Simulation summary

formula, symmetry, system, theory, remark, result, lab value
rutile WO2, P42/mnm, -1.2% biaxial strain in the (001) plane, DFT-PBEsol, -, lattice constant a 4.907 Å; lattice constant c 2.698 Å; density 11.03 g/cm³; mean distance to the nearest neighbour 1.951 Å; shortest distance from O to its first shell of neighbours 1.951 Å; longest distance from O to its first shell of neighbours 2.032 Å, "unstrained WO2 (MoO2 type, monoclinic, P21/c): density = 10.82 g/cm³ (X-ray)"
h-MgO, P63/mmc, -, GW (G0W0@PBE), -, computed smallest direct gap 5.476 eV, MgO (Fm-3m): band gap = 7.8 eV (direct)
HfMoC2, P4/mmm, -, revTPSS, doubtful: it includes the strain energy of another functional's geometry, formation energy -0.53 eV per atom, -
Mg5ZnO6, "Cmmm, #65", -, PBEsol+D3, -, formation energy -2.81 eV per atom, -
AlTaSe4, "P2/m, #10", -, MACE-MPA-0 (machine-learned potential), doubtful: it includes the strain energy of another functional's geometry, formation energy -0.70 eV per atom, -
Bi2GaInO6, "P-6m2, #187", -, DFT-PBEsol, -, hole mass (harmonic mean over directions) 1.317 m_e, -
MgPb3, P-6m2, -, PET-OMat-S (machine-learned potential), -, bulk modulus 40 GPa, -
Ga3AlN4, "Cm, #8", -1% biaxial strain in the (001) plane, DFT-PBE, -, computed band gap 2.28 eV, "Al0.25Ga0.75N (alloy): optical gap = 4.2 eV (film, nanostructure, 10 K, approximate absorption edge, waveguide layer in GaN quantum dot heterostructure, photoluminescence excitation)"
Ti2WCN2, "Imm2, #44", -, DFT-PBE, -, computed band gap 0.00 eV, -
KBiHf2O6, "Pmm2, #25", +3% uniaxial strain along [100], HSE06@PBE, -, computed band gap 4.73 eV, -
Ge3Si, "P3m1, #156", -, GFN1-xTB (tight binding), -, volume 23.7 Å³ per atom, -
GaAlAs2, P3m1, -, GFN1-xTB (tight binding), -, energy relative to the Cm structure -5.01 meV/atom, -
zinc blende GaSb, "F-43m, #216", at 2 GPa, DFT-HSE06, -, computed smallest direct gap 1.073 eV, "GaSb (sphalerite, F-43m) at ambient pressure: band gap = 0.68 eV (298 K)"
Ag5NS4Cl2, "Amm2, #38", -, DFT-r2SCAN, doubtful, hole mass (harmonic mean over directions) 0.837 m_e, -
LiCaGaAs2, "P3m1, #156", -1.2% biaxial strain in the (0001) plane, DFT-PBEsol, -, volume 20.4 Å³ per atom, -
TiW, "Cmmm, #65", +2% biaxial strain in the (001) plane, DFT-r2SCAN, -, computed band gap 0.00 eV, -